Computed values

Calculations on gaseous Mg(acac)2(PH3) (acac: acetylacetonato) with PBE0-D3(BJ) yield a dipole moment of 0.97 D, an E_HOMO of -6.51 eV, a computed energy difference between the LUMO and the HOMO of 5.33 eV, a ZPE correction to the electronic energy of 660.2 kJ/mol, a S°_298 of 650 J/(mol K) and a harmonic wavenumber of the strongest infrared band of 1654 cm-1.